CaBi2O2F in P-3m1 by r2SCAN+rVV10 → net magnetization 0.00 μ_B/atom